Simulation summary

We ran r2SCAN meta-GGA on SrNiGa3 in I4mm and found that its NN Ni–Ga separation is 2.40 angstrom and its NN Sr–Ga separation is 3.21 angstrom. When Li2Cr2O7·2H2O in Cc is calculated with r²SCAN shifted to the HSE06 gap, the refractive index (589 nm, 47° from c) is 1.84, the refractive index n along [010] at λ = 589 nm is 1.89 and the RI at 589 nm (vibration direction 37° from a) is 1.94. We ran r2SCAN meta-GGA on tetragonal Pt$_{4}$FeCa$_{2}$Ge$_{3}$ in P$\bar{4}$m2 and found that its NN Pt–Ge separation is 2.42 angstrom, its NN Fe–Pt separation is 2.51 angstrom and its NN Ca–Pt separation is 3.19 angstrom. We ran r2SCAN meta-GGA on Ni12GaSn3 in P4/mmm and found that its (ρλ)_max (worst transport axis) is 49.0 ×10⁻¹⁶ Ω m² and its spin polarization P of the electric current is 24 %.